* Mn–Ag pair (neutral atoms, isolated), lowest state found, E(AB) − E(A) − E(B): scalar-relativistic ωB97M-V (remark: not checked against measurements) interaction energy (0.25 Å apart) 11880.9 eV, interaction energy (0.3 Å apart) 7621.1 eV, interaction energy (0.35 Å apart) 5123.6 eV, interaction energy (0.4 Å apart) 3569.0 eV, interaction energy (0.45 Å apart) 2563.1 eV, interaction energy (0.5 Å apart) 1892.4 eV
* non-crystalline InGaZnO₄ formed by cooling at 3 kelvin per picosecond, 24 In atoms, pristine structure from quench run 4: LAK on r2SCAN geometries (remark: such values missed their lab check, which had only other elements; a learned potential made the glass) mean size of the quadrupole coupling C_Q of ¹¹⁵In (over all) 213 MHz, mean size of the quadrupole coupling C_Q of ¹¹⁵In (over the 4 bonded to 5 O) 247 MHz, mean size of the quadrupole coupling C_Q of ¹¹⁵In (over the 20 bonded to 6 O) 206 MHz
* N2 adsorbed on N/Ti-terminated TiN(100): detailed balance with unit sticking on optB88-vdW//rev-vdW-DF2 (remark: the same calculation in rev-vdW-DF2 missed its lab check on binding energies) log10 of the desorption rate constant in s⁻¹ (200 °C) 9.9, log10 of the desorption rate constant in s⁻¹ (300 °C) 10.7, log10 of the desorption rate constant in s⁻¹ (400 °C) 11.3
* Nb [Im3̄m], glide on (110) with slip vector 1/2[11̄1], 3% out-of-plane compression, with work against the resulting constant stress counted in the energy: RPBE on r2SCAN geometries (remark: not checked against measurements) unstable stacking fault energy (relaxed only along the normal) 737 mJ/m²
* an isolated pair of neutral Be and Mn atoms, lowest electronic state found, relative to the separate atoms: scalar-relativistic r2SCAN (remark: not checked against measurements) interaction energy (1.4 Å apart) 3.271 eV, interaction energy (1.5 Å apart) 2.141 eV, interaction energy (1.6 Å apart) 1.371 eV, interaction energy (1.8 Å apart) 0.491 eV, interaction energy (2 Å apart) -0.197 eV, interaction energy (2.2 Å apart) -0.395 eV
* cobalt silicide (CoSi) [P2₁3], Sb dopant on a Si site: DFT-r2SCAN (remark: not checked against measurements) formation energy relative to that of Sb's most stable site (extreme Co-rich limit, where a native defect costs no energy) 0.00 eV, formation energy relative to that of Sb's most stable site (extreme Si-rich limit, where a native defect costs no energy) 0.00 eV, formation energy relative to that of Sb's most stable site (chemical potentials midway between their two extremes) 0.00 eV
* bond scission of adsorbed Ta(CO)₂ that gives Ta(CO)* and CO* on the Al-terminated (110) surface of Al₃Ta: RPBE//rev-vdW-DF2 (remark: this method puts whole depositions too far uphill) reaction energy (each species adsorbed separately) 1.22 eV
* La-Ni compound La₂Ni₃ [Cmce], r2SCAN-optimized geometry with lattice parameters a < c < b: LAK + Boltzmann transport with a constant mean free path (remark: not checked against measurements) transverse orbital magnetoresistance Δρ/ρ (averaged over three axes, with field times mean free path at 100 T nm) 2.0 %, transverse orbital magnetoresistance Δρ/ρ (averaged over three axes, with field times mean free path at 1000 T nm) 55 %, longitudinal orbital magnetoresistance Δρ/ρ (averaged over three axes, with field times mean free path at 100 T nm) 0.84 %, longitudinal orbital magnetoresistance Δρ/ρ (averaged over three axes, with field times mean free path at 1000 T nm) 16 %
* Lu-Ru compound LuRu [Pm3̄m]: DFT-HSE06 (remark: not checked against measurements) ballistic conductance per area (across the (001) plane) 0.887 ×10¹⁵ S/m², ballistic conductance per area (across the (110) plane) 0.997 ×10¹⁵ S/m², ballistic conductance per area (across the (111) plane) 1.02 ×10¹⁵ S/m², ballistic conductance per area (mean over all planes) 0.975 ×10¹⁵ S/m²
* α-cristobalite SiO2(101) with 4.9 Cl per nm², reaction Cl* + BuSH → SBu* + HCl (BuSH = butanethiol), 1.63 nm² cell: optB88-vdW//r2SCAN+rVV10 (remark: not checked against measurements) reaction energy (from the separated reactants to the adsorbed products) -0.25 eV, reaction energy (from the separated reactants to the separated products) 0.12 eV, desorption energy of the gaseous product 0.37 eV
* H interstitial in amorphous Ga-Zn-O (Ga:Zn = 2:1), model 1 (168 atoms/cell): HSE06 + transition-state theory with r2SCAN prefactors (remark: a learned potential made the glass; the activation energy is too high, to judge by measurements) log10 of the defect's diffusivity in cm²/s (charge +1, at 100 °C) -16.6, log10 of the defect's diffusivity in cm²/s (charge +1, at 200 °C) -13.3, log10 of the defect's diffusivity in cm²/s (charge +1, at 300 °C) -11.2, log10 of the defect's diffusivity in cm²/s (charge +1, at 400 °C) -9.7
* gaseous Bi(vinyl)2, name: divinylbismuth: CCSD(T)//ωB97X-D3(BJ) (remark: not checked against measurements) vertical ionization energy 6.99 eV, adiabatic ionization energy 7.01 eV, vertical electron affinity 1.13 eV, adiabatic electron affinity 1.28 eV, anion vertical detachment energy 1.24 eV
* barium copper arsenide (BaCu₂As₂) [I4/mmm], r2SCAN-relaxed structure: LAK + Boltzmann transport with a constant mean free path (remark: the same calculation in r2SCAN missed its lab check) apparent carrier density from the size of the mean Hall coefficient at 295 K 5.38 ×10²² cm⁻³, Hall mobility at 295 K per nm of mean free path 0.751 cm²/(V s)
* clean (0001)-oriented β-Si₃N₄ surface, etch step CH2F2(g) → CH2F (on 1 N) + F (on 1 Si) (CH2F2 breaking its C-F bond), periodic slab with a lateral area of 1.50 nm²: transition-state theory on RPBE//r2SCAN+rVV10 (remark: not checked against measurements; the surface is metastable, as it has a lower form) log10 of the rate constant of crossing the barrier in s⁻¹ (from the adsorbed state, 25 °C) 9.3, log10 of the rate constant of crossing the barrier in s⁻¹ (from the adsorbed state, 250 °C) 10.8, log10 of the rate constant of crossing the barrier in s⁻¹ (from the adsorbed state, 600 °C) 11.6
* hydroxylated monoclinic HfO2(-111), with 2.3 terminal OH and 2.3 bridging OH per nm², F atom (bonded to N; one of 3 alike) of intact adsorbed NF3, coverage 0.76 per nm²: r2SCAN ΔSCF on r2SCAN+rVV10 geometries (remark: its lab check passed, but had no case like this; at best metastable, as a reacted form is lower; less sure, as electrons probably drifted into a level that the hole pulls down) core-level F 1s binding energy (from the vacuum level of the adsorbate-free surface, calibrated to one measured line) 693.54 eV
* CoAl [Pm-3m], free-standing 0.8 nm thick (110) film, 4 atomic layers, with 8.9 N atoms/nm² adsorbed in an ordered layer on the top face, 300 K, current along [1-10]: r2SCAN on rescaled PBEsol geometries (remark: not checked against measurements) ballistic conductance per width (Fermi level shifted by -0.2 eV) 5.37 G₀/nm, ballistic conductance per width (Fermi level shifted by -0.1 eV) 3.72 G₀/nm, ballistic conductance per width (Fermi level shifted by +0.1 eV) 4.52 G₀/nm, ballistic conductance per width (Fermi level shifted by +0.2 eV) 4.46 G₀/nm